Simulation summary

LaYAl2O6 (space group P4/mmm), +2.25% shear deformation between [110] and [001] by PBE (remark: doubtful) => shortest distance from La to its first shell of neighbours 2.663 Å, longest distance from La to its first shell of neighbours 2.711 Å
BiRuLa2O6 (space group R3) by PBE => shortest distance from La to its first shell of neighbours 2.378 Å, longest distance from La to its first shell of neighbours 2.552 Å
LaCuS2 (space group P21/c) by PBEsol => shortest distance from La to its first shell of neighbours 2.845 Å, longest distance from La to its first shell of neighbours 3.481 Å
La3Al3N2O6 (space group Cm) by PBEsol => shortest distance from La to its first shell of neighbours 2.299 Å, longest distance from La to its first shell of neighbours 2.670 Å
LaAlTa2S8 (space group Cm) by PBE => shortest distance from La to its first shell of neighbours 2.842 Å, longest distance from La to its first shell of neighbours 3.055 Å
LaYNb2O8 (space group C2) by PBE => shortest distance from La to its first shell of neighbours 2.463 Å, longest distance from La to its first shell of neighbours 2.518 Å